[r²SCAN] VWMoRu (F-43m), substitutional chromium on the vanadium site (Cr_V), site fraction 1/8: lattice parameter a = 6.162 Å, average distance from the dopant site to its 8 nearest neighbors = 2.707 Å, volume change per atom = 0.273 %
[r²SCAN] Mn3Cu3Se8 (R-3m): lattice parameter a = 7.334 Å, lattice constant c = 18.03 Å
[PBEsol] WIr2Co (Amm2): lattice parameter a = 4.265 Å, b = 5.416 Å, lattice constant c = 9.293 Å
[r²SCAN] Sc2CdSnO6 (R3), Ti substituting for Sc (site 2 of 2), 1 in 8: lattice parameter a = 5.413 Å, lattice constant c = 14.46 Å, average distance from the dopant site to its 6 nearest neighbors = 2.084 Å, volume change per atom = -0.563 %
[r²SCAN] Hf3TaRu4 (P4/mmm): lattice parameter a = 3.210 Å, lattice constant c = 12.84 Å
[r²SCAN] Sn2Ge5Se2Te5 (Cm), S substituting for Se (next to 6 Ge), 1 in 6: lattice parameter a = 7.809 Å, b = 4.192 Å, lattice constant c = 24.32 Å, average distance from the dopant site to its 6 nearest neighbors = 2.959 Å, volume change per atom = -0.251 %
[r²SCAN] WMoCu2Al8 (P312), substitutional indium on the aluminum site (In_Al) (next to 6 Al, 3 Cu and 3 W), site fraction 1/24: lattice parameter a = 4.920 Å, lattice constant c = 8.516 Å, average distance from the dopant site to its 12 nearest neighbors = 2.823 Å, volume change per atom = 1.427 %
[rev-vdW-DF2] As3Se2 (C2/m): lattice parameter a = 6.568 Å, b = 3.766 Å, lattice constant c = 9.440 Å, ρ_calc = 5.718 g cm⁻³, average nearest-neighbor distance = 2.632 Å, average distance between Se and its 3 nearest neighbours = 2.705 Å
[PBEsol] ScZr2Co, (100) film, about 9 Å thick (on the ordered crystal's own axes): lattice parameter a = 5.672 Å, b = 8.916 Å, average nearest-neighbor distance = 2.471 Å, distance between the outermost atomic planes = 8.092 Å
[r²SCAN] Mo4IrPt2Ni (Amm2): lattice parameter a = 4.455 Å, b = 5.492 Å, lattice constant c = 9.587 Å, ρ_calc = 14.51 g cm⁻³, average nearest-neighbor distance = 2.719 Å, average distance between Ir and its 12 nearest neighbours = 2.748 Å
[r²SCAN] Ta3Mo2 (R-3m), substitutional zirconium on the tantalum site (Zr_Ta) (next to 7 Mo and 7 Ta), site fraction 1/21: lattice parameter a = 4.538 Å, lattice constant c = 14.32 Å, average distance from the dopant site to its 14 nearest neighbors = 3.020 Å, volume change per atom = 0.578 %
[r²SCAN] Pd2Au5Ag (Pbam): lattice parameter a = 5.749 Å, b = 11.51 Å, lattice constant c = 4.058 Å